Simulation summary

At the DFT (PBEsol) level, zinc blende cadmium(II) selenide (remark: without LO-TO splitting) shows a highest phonon wavenumber at q = 0 (without LO–TO splitting) of 168 cm^-1. As measured, it has a zone-centre TO phonon of 169 cm⁻¹ (zincblende, 300 K). According to PET-OMat-S (machine-learned potential), tetragonal BaEu₄Cd (space group P4/mmm, tetragonal) (remark: without LO-TO splitting) has a highest phonon wavenumber at q = 0 (without LO–TO splitting) of 89 cm^-1. According to r2SCAN+D3(BJ), ScAs3Se6 (space group R3m) (on the lattice of ScSb3Se6) (remark: without LO-TO splitting) has a highest phonon wavenumber at q = 0 (without LO–TO splitting) of 266 cm^-1. According to MACE-MPA-0 (machine-learned potential), orthorhombic LaZnGaAl₂ (space group Imm2, orthorhombic) (remark: without LO-TO splitting) has a highest phonon wavenumber at q = 0 (without LO–TO splitting) of 323 cm^-1. According to DFT (PBEsol), cubic Ta₂MoPt (space group Fm3̄m, cubic) (remark: without LO-TO splitting) has a highest phonon wavenumber at q = 0 (without LO–TO splitting) of 213 cm^-1. According to DFT (PBEsol), SrNiRuGe2 (space group I-4m2) (+3% biaxial strain in the (001) plane) (remark: without LO-TO splitting) has a highest phonon wavenumber at q = 0 (without LO–TO splitting) of 268 cm^-1. At the rVV10 level, Hf2S3Se (space group Pm) (-1.5% biaxial strain in the (100) plane) (remark: without LO-TO splitting) shows a highest phonon wavenumber at q = 0 (without LO–TO splitting) of 318 cm^-1. According to rVV10, trigonal HfZrNbTe₆ (space group P3m1, trigonal) (remark: without LO-TO splitting) has a highest phonon wavenumber at q = 0 (without LO–TO splitting) of 222 cm^-1.